Relaxed structures from a DFT study of interstitial Pd in GaAlAs2 (P-4m2)

They can include metastable forms and reference structures, such as a clean host or a free molecule. Learned potentials proposed many of the starting structures, and made any amorphous part.

A periodic cell (Al12As24Ga12Pd, charge +3, net moment 1 μB), relaxed in DD-RSH-CAM with forces of up to 0.10 eV/Å left:
49
Lattice="-4.0142 -8.0284 -5.6691 4.0142 -8.0284 5.6691 -8.0284 4.0142 5.6691" pbc="T T T"
Pd -4.617 -8.052 -3.271
Al -6.06 -5.98 -2.858
As -2.036 -4.022 -1.456
As -2.025 -12.08 -1.44
As -2.01 -8.053 -1.421
As -6.001 -4.038 -1.384
As -6.011 -8.053 -1.26
Ga -3.997 -12.04 0.015
Ga -3.993 -4.056 0.011
Ga -8.018 -4.035 0.014
Ga -3.959 -8.054 0.089
As 0.076 -13.937 1.396
As -0.002 -10.049 1.443
As -7.981 -6.037 1.438
As 0.012 -6.049 1.436
As 0.089 -2.163 1.388
As -7.997 -2.025 1.426
As -4.008 -2.024 1.412
As -3.99 -10.081 1.479
As -3.972 -6.024 1.465
Al -6.016 -10.044 2.833
Al -9.984 -6.058 2.835
Al -5.98 -6.044 2.837
Al -1.976 -6.04 2.848
Al -6 -2.06 2.813
Al -2.036 -2.096 2.805
Al -9.984 -2.026 2.827
Al -1.988 -10.057 2.855
As -5.99 -12.064 4.249
As -5.98 -8.052 4.238
As 1.987 -8.05 4.21
As -6.011 -4.039 4.238
As -6.017 -0.02 4.186
As -1.988 -8.048 4.257
As -1.98 -4.037 4.275
Ga -8.028 -7.921 5.54
Ga -8.047 -0.146 5.531
Ga -8.009 -4.037 5.643
Ga -4.015 -4.039 5.65
Ga -3.987 -8.047 5.67
Ga 0.009 -8.045 5.662
Ga -4.125 -0.023 5.706
As -4.002 -6.037 7.08
As -0.005 -6.039 7.088
As -3.988 -2.049 7.09
Al -5.999 -6.041 8.461
Al -2.016 -6.025 8.475
Al -5.996 -2.02 8.471
Ga -4.025 -4.033 11.209

A periodic cell (Al12As24Ga12Pd, charge +2), relaxed in DD-RSH-CAM with forces of up to 0.18 eV/Å left:
49
Lattice="-4.0142 -8.0284 -5.6691 4.0142 -8.0284 5.6691 -8.0284 4.0142 5.6691" pbc="T T T"
Pd -4.134 -8.051 -3.163
Al -2.032 -10.061 -2.863
Al -6.008 -6.014 -2.844
As -2.039 -4.044 -1.464
As -2.043 -12.061 -1.446
As -2.019 -8.05 -1.38
As -6.015 -4.037 -1.389
As -6.024 -8.049 -1.334
Ga -4.005 -12.062 0.024
Ga -8.024 -4.036 0.006
Ga -3.999 -4.034 0.005
Ga -4.005 -8.051 0.084
As -0.007 -13.873 1.378
As -0.006 -10.065 1.436
As -8.03 -6.029 1.449
As -0.003 -6.033 1.443
As 0 -2.228 1.38
As -8.03 -2.033 1.433
As -3.993 -2.026 1.428
As -4.005 -10.082 1.47
As -3.995 -6.015 1.451
Al -6.024 -10.065 2.831
Al -6.005 -6.025 2.818
Al -6.005 -2.053 2.799
Al -1.992 -2.054 2.825
Al -10.057 -2.033 2.79
Al -2.003 -10.069 2.852
Al -2.005 -6.026 2.853
As 1.985 -8.056 4.229
As -5.97 -8.04 4.201
As -1.994 -8.05 4.247
As -6.009 -4.032 4.239
As -5.988 -0.035 4.184
As -6.02 -12.071 4.26
As -1.995 -4.032 4.279
Ga -8.013 -7.917 5.488
Ga -8.022 -0.15 5.489
Ga -3.997 -8.055 5.667
Ga -0.003 -8.049 5.671
Ga -7.99 -4.03 5.662
Ga -4.01 -4.039 5.661
Ga -4.072 -0.015 5.703
As -4.003 -6.047 7.087
As 0.013 -6.05 7.108
As -4.006 -2.041 7.099
Al -6.002 -6.05 8.467
Al -2.004 -6.033 8.48
Al -6.006 -2.02 8.482
Ga -4.032 -4.032 11.262

A periodic cell (Al12As24Ga12Pd), relaxed in DD-RSH-CAM with forces of up to 0.12 eV/Å left:
49
Lattice="-4.0142 -8.0284 -5.6691 4.0142 -8.0284 5.6691 -8.0284 4.0142 5.6691" pbc="T T T"
Ga -4.011 -8.041 -5.65
Al -5.998 -6.033 -2.824
As -6.059 -8.06 -1.463
As -2.013 -8.044 -1.456
As -1.979 -12.044 -1.436
As -6.039 -4.023 -1.433
As -2.001 -4.018 -1.434
Ga -4.04 -8.137 -0.088
Ga -8.026 -8.014 0.014
Ga -8.033 -4.018 0.012
Ga -4.021 -4.018 -0.021
Ga -3.912 -12.041 0.079
Ga -0.104 -8.026 0.09
As -4.022 -6.128 1.317
As -4.027 -1.909 1.318
As 0.01 -14.051 1.422
As -8.003 -6.018 1.438
As -8.011 -2.021 1.442
As -0.009 -2.026 1.435
As -0.004 -10.055 1.462
As -4.008 -10.029 1.466
As -0.026 -5.997 1.458
Al -10.024 -6.035 2.816
Al -5.986 -5.999 2.844
Al -2.058 -5.978 2.838
Pd -4.018 -4.032 2.806
Al -10.027 -2.005 2.832
Al -5.99 -2.028 2.842
Al -2.046 -2.043 2.812
Al -6.029 -10.024 2.859
Al -2.003 -10.03 2.867
As -6.025 -12.041 4.248
As -2.027 -8 4.223
As 2.03 -8.015 4.226
As -6.009 -0.013 4.243
As -5.996 -8.013 4.251
As -6.121 -4.012 4.335
As -1.917 -4.001 4.333
Ga -0.002 -7.923 5.589
Ga -8.005 -8.026 5.667
Ga -4.001 -8.04 5.694
Ga -4.016 -4.011 5.699
Ga -8.02 -0.005 5.662
As -4.004 -6.03 7.109
As 0.013 -6.024 7.131
As -4.007 -1.991 7.102
Al -6.008 -6.022 8.514
Al -2.006 -6.026 8.526
Al -6.017 -2 8.495

A periodic cell (Al12As24Ga12Pd, charge +1, atomic moments summing to 0.7 μB), relaxed in r2SCAN with forces of up to 0.12 eV/Å left:
49
Lattice="-4.0142 -8.0284 -5.6691 4.0142 -8.0284 5.6691 -8.0284 4.0142 5.6691" pbc="T T T"
Al -6.061 -6.014 -2.925
Al -2.05 -10.027 -2.844
As -2.032 -12.031 -1.444
As -6.019 -8.002 -1.398
As -2.022 -8.012 -1.416
Pd -4.009 -6.016 -1.42
As -6.002 -4.02 -1.409
As -2.01 -4.019 -1.437
Ga -4.015 -12.038 -0.003
Ga -8.04 -7.998 0.04
Ga -0.006 -7.99 0.025
Ga -8.025 -4.043 0.011
Ga 0.002 -4.029 0.013
Ga -4.01 -8.079 0.148
Ga -3.997 -3.956 0.135
As -0.002 -14.047 1.332
As -0.017 -10.034 1.389
As -0.008 -6.005 1.446
As -7.972 -2.002 1.383
As -0.017 -2.006 1.396
As -4.003 -10.088 1.484
As -8.038 -6.008 1.467
As -3.993 -1.948 1.479
As -4.014 -6.015 1.551
Al -9.986 -2.011 2.728
Al -1.966 -10.03 2.847
Al 1.978 -10.031 2.799
Al -6.032 -10.03 2.859
Al -6.045 -6.005 2.896
Al -1.981 -6.004 2.896
Al -6.016 -2 2.868
Al -1.965 -1.996 2.856
As -6.005 -12.045 4.241
As 2.008 -8.041 4.22
As -6.025 -8.026 4.251
As -1.995 -8.034 4.26
As -6.035 -3.993 4.277
As -2.016 -3.984 4.276
As -6.018 0.008 4.26
Ga -8.046 -8.007 5.627
Ga -4.011 -8.007 5.659
Ga 0.017 -8.032 5.651
Ga -4.027 -4.004 5.696
As -4.018 -6.025 7.099
As -0.039 -6.026 7.065
As -4.008 -1.992 7.097
Al -2.019 -6.022 8.515
Al -6.015 -2.001 8.503
Ga -4.012 -4.035 11.297
